First-principles data

## gas-phase reaction Sb(NEt2)3 + H2O → Sb(NEt2)2(OH) + HNEt2
PBE0-D3(BJ) results
imaginary frequency of the transition state (absolute value): 887 cm^-1
O···H separation in the TS structure for the bond undergoing scission: 1.277 angstrom
Sb···N separation in the TS structure for the bond undergoing scission: 2.210 angstrom
R_TS(N-H) for bond formation: 1.213 angstrom
R_TS(Sb-O) for bond formation: 2.520 angstrom

## CoSi2(111) (bare, Si-Co-Si termination), intact adsorbed AlMe2(OiPr), adsorbed at a surface density of 0.91 × 10¹⁴ per cm²
r2SCAN on r2SCAN+rVV10 geometries results
remark: at best metastable, as a reacted form is lower
post-adsorption work function φ: 4.67 eV

## reactant complex of the gas-phase reaction CH3C(O)OH + SiH(NH2)3 → H2 + Si(NH2)3(OC(O)(CH3)), singlet; second reactant: a molecular model of a hydride on nitride; surface modeled: silicon nitride
ωB97X-D3(BJ) results
S − ΣS(free reactants) at 298 K, 1 bar: -156.7 J/(mol K)
length of the additional H-N bond between the two reactants: 1.78 angstrom
bond order (Mayer) of the additional H···N bonding interaction between the reactants: 0.14
Hirshfeld partial charge summed over the first reactant's atoms: -0.08 e

## aluminium (space group Fm-3m), stretched along [111], otherwise unconstrained
r2SCAN results
remark: not checked against measurements; approximate; only a few wavevectors were tested
soft-phonon-limited theoretical strength (true stress): 11.6 GPa
nominal tensile strain at the onset of instability: 16.7 %